Calculated properties

Task: estimate the r2SCAN+rVV10 result for CsK$_{2}$Sb in No. 225.
Answer: D$_{calc}$ 3.54 g/cm³ and cohesive energy 1.95 eV per atom